compound; space group; method; number of electrons in occupied 5s states per Sb atom; occupied Sb 5s band centre relative to E_F [eV]; number of electrons in occupied 5p states per Sb atom; occupied Sb 5p band centre relative to E_F [eV]; number of electrons in occupied 2p states per O atom; occupied O 2p band centre relative to E_F [eV]
O2 Sb3 Sr6; No. 139; r²SCAN+rVV10; 1.8; -7.76; 4.8; -0.76; 5.4; -2.33